Simulation summary

crystal	symmetry	system	theory	result
Zn5S3Te2	C2	+1.5% uniaxial strain along [010]	hybrid DFT (HSE06)	lowest ω$_{opt}$(Γ) (< 0 if imaginary) 75.14 cm-1
Ca2ThTe4	Cmmm	-	DFT (r2SCAN)	ΔH$_{f}$ -1.7 eV per atom